Simulation summary

| Formula | Symmetry | Case | Theory | non-dissociative CH4 adsorption energy with the r2SCAN functional [eV] |
|---|---|---|---|---|
| YbIrIn(210) slab | Pnma, #62 | - | r2SCAN meta-GGA | -0.24 |
| TaNbIr(001) slab | Cmmm, #65 | - | r2SCAN meta-GGA | -0.29 |
| Pd5Te(0001) slab | P-62m, #189 | - | r2SCAN meta-GGA | -0.13 |
| Th2(CN2)N2(10-11) slab | P-3m1, #164 | - | r2SCAN meta-GGA | -0.17 |
| ilmenite magnesium metatitanate(10-14) slab | - | - | r2SCAN meta-GGA | -0.16 |
| Ba4Zn5As4O3(021) slab | C2221, #20 | - | r2SCAN meta-GGA | -0.17 |
| Cr3Nb9S16 | C2/m | (001) surface | r2SCAN meta-GGA | -0.36 |
| Hf2CN(10-14) slab | R-3m, #166 | - | r2SCAN meta-GGA | -0.13 |